Calculated properties

PBEsol+DMFT run on rhombohedral Cl3 Cs1 Mn1 (R3m) finished: maximum PM-phase persistent d-shell moment = 4.845 μB, max. d-shell μ_inst = 4.860 μB
PBEsol+DMFT run on MoInO4 (Cmmm), (010) surface, 10.2 Å film finished: maximum PM-phase persistent d-shell moment = 0.928 μB, max. d-shell μ_inst = 1.668 μB
PBEsol+DMFT run on delafossite AgGaO2 (R-3m), chromium replacing gallium (CrGa), 1 in 7 finished: maximum PM-phase persistent d-shell moment = 2.941 μB, max. d-shell μ_inst = 3.077 μB
PBEsol+DMFT run on monoclinic La1 O8 P2 Ti1 (C2) finished: maximum PM-phase persistent d-shell moment = 0.988 μB, max. d-shell μ_inst = 1.328 μB
PBEsol+DMFT run on half-Heusler TiPtGe (F-43m) finished: maximum PM-phase persistent d-shell moment = 0.051 μB, max. d-shell μ_inst = 1.558 μB
PBEsol+DMFT run on tetragonal Cr1 Ta2(001) surface (I4/mmm), 9.7 Å film finished: maximum PM-phase persistent d-shell moment = 0.140 μB, max. d-shell μ_inst = 1.788 μB, quasiparticle mass enhancement 1/Z = 1.087
PBEsol+DMFT run on cubic Co2 Ta1 (Fd-3m), sodium-on-cobalt substitution, 1 in 16 finished: maximum PM-phase persistent d-shell moment = 0.242 μB, max. d-shell μ_inst = 1.481 μB
PBEsol+DMFT run on Ti3Ni4Si4 (C2/m), Hf substituting for Ti (6-fold site), 1 in 9 finished: maximum PM-phase persistent d-shell moment = 0.121 μB, max. d-shell μ_inst = 1.623 μB